formula & space group & case & functional & ΔV/V$_{0}$ [%] \\
\hline
Ga$_{3}$InSb$_{4}$ & R3m & 2 GPa & PBE & -4.229 \\
Te & C2/m & 0.5 GPa & PBEsol & -1.013 \\
Zr$_{4}$CAs$_{4}$ & I4/mmm & 0.5 GPa & PBEsol & -0.594 \\
SiO$_{2}$ & I4/mmm & 12 GPa & PBEsol & -7.891 \\